Computed values

crystal; theory; result
ligand exchange Hf(N(CH3)2)4 + SiH(CH3)3 → HfH(N(CH3)2)3 + Si(CH3)3(N(CH3)2) in the gas phase; ωB97X-D3(BJ); "Hf-H bond length in the first product (bond formed by the reaction) 1.90 Å; first-product Mayer bond order for the newly created Hf–H bond 0.98; Hirshfeld charge of Hf in the first product 0.61 e; new Si–N bond length in the second product 1.74 Å; Si–N Mayer bond order in the second product (new bond) 1.07; Hirshfeld charge of the silicon atom in the second product 0.41 e"
protonolysis reaction HfH3(CH3O)(g) + H2(g) → HfH4(g) + CH3OH(g); ωB97X-D3(BJ); "Hf-H bond length in the first product (bond formed by the reaction) 1.85 Å; first-product Mayer bond order for the newly created Hf–H bond 0.96; Hirshfeld charge of Hf in the first product 0.76 e; new H–O bond length in the second product 0.96 Å; H–O Mayer bond order in the second product (new bond) 0.98"